DFT results

Be-Ti compound Be2Ti [No. 191]
functional: LAK
formation enthalpy: -0.17 eV/atom

gold gallium selenide (AuGaSe2) [No. 84]
functional: DFT-LDA
formation enthalpy: -0.26 eV/atom

Ba-Au-Al compound BaAuAl6 [No. 123]
functional: rSCAN
formation enthalpy: -0.36 eV/atom

tungsten trisulfide [No. 204]
functional: DFT (r2SCAN)
formation enthalpy: -0.39 eV/atom

Si2STeSe2 [No. 8]
functional: PET-MAD-S 1.6+D3(BJ) (machine-learned potential)
formation enthalpy: -0.45 eV/atom

Pt-Au-Bi compound Pt6AuBi [No. 225]
functional: DFT (r2SCAN)
formation enthalpy: 0.01 eV/atom

Ta-Ru-In compound TaRu3In2 [No. 123]
functional: PET-MAD-S 1.6 (machine-learned potential)
formation enthalpy: -0.28 eV/atom

barium hafnium iron oxide (Ba2HfFeO6) [No. 225]
functional: DFT (PBEsol)
remark: doubtful
formation enthalpy: -2.70 eV/atom

As3P [P-1]
functional: HSE06+D3(BJ)
formation enthalpy: 0.04 eV/atom

SrAl2B2O7 [R32]
functional: DFT (PBEsol)
formation enthalpy: -2.91 eV/atom

HfV3C2N2 [No. 47]
functional: hybrid DFT (HSE06)
remark: doubtful: it includes the strain energy of another functional's geometry
formation enthalpy: -0.87 eV/atom

yttrium palladium silicide (YPd6Si) [No. 123]
functional: hybrid DFT (HSE06)
remark: doubtful: it includes the strain energy of another functional's geometry
formation enthalpy: -0.79 eV/atom

Sc-Hf-Ru-Cu compound ScHfRuCu [No. 216]
functional: DFT-LDA
formation enthalpy: -0.43 eV/atom

gold rhodium sulfide (AuRhS2) [No. 166]
functional: hybrid DFT (HSE06)
formation enthalpy: -0.58 eV/atom

palladium tin antimonide (PdSnSb2) [No. 65]
functional: hybrid DFT (HSE06)
formation enthalpy: -0.20 eV/atom

sodium silver iodide (Na4AgI5) [No. 71]
functional: rev-vdW-DF2
formation enthalpy: -1.29 eV/atom

Ba3SrCu2O4Se2 [I4mm]
functional: DFT (PBEsol)
formation enthalpy: -1.85 eV/atom

BaO [F-43m]
functional: DFT (PBEsol)
formation enthalpy: -2.53 eV/atom
experimental value: BaO (Fm-3m): formation enthalpy = -548 kJ/mol (298.15 K)

Hg4SSe2Te [No. 160]
functional: r2SCAN+SOC
formation enthalpy: -0.24 eV/atom

ordered Mg0.6Zn0.4Se [No. 119]
functional: hybrid DFT (HSE06)
formation enthalpy: -1.19 eV/atom

Sb2CrO2S3 [I4/mmm]
functional: DFT (r2SCAN)
formation enthalpy: -0.77 eV/atom

Ir2PdIn2Ga [I4mm]
functional: MS0
formation enthalpy: -0.26 eV/atom

Cd3In3P3Se2S [No. 8]
functional: DFT (r2SCAN)
formation enthalpy: -0.56 eV/atom

LiNb3O8 [Cm]
functional: r2SCAN+D3(BJ)-ATM
remark: doubtful: it includes the strain energy of another functional's geometry
formation enthalpy: -2.80 eV/atom

In5N3P2 [No. 166]
functional: r2SCAN+SOC
formation enthalpy: 0.17 eV/atom

CaGa2S3Se [No. 1]
functional: SOGGA
formation enthalpy: -1.03 eV/atom

calcium zirconium lead oxide (Ca2ZrPbO6) [No. 146]
functional: DFT (PBEsol)
formation enthalpy: -2.59 eV/atom

Rb4Ta3NbO12 [Im-3m]
functional: DFT (PBEsol)
formation enthalpy: -2.62 eV/atom

SnGe2SiS8 [No. 81]
functional: DFT (PBEsol)
formation enthalpy: -0.42 eV/atom

Ti2FeH2 [I4/mmm]
functional: PET-OMat-S (machine-learned potential)
formation enthalpy: -0.41 eV/atom

lead magnesium selenide (PbMgSe2) [No. 160]
functional: rVV10
formation enthalpy: -0.82 eV/atom

strontium nickel copper silicide (SrNiCuSi) [No. 187]
functional: hybrid DFT (HSE06)
remark: doubtful: it includes the strain energy of another functional's geometry
formation enthalpy: -0.38 eV/atom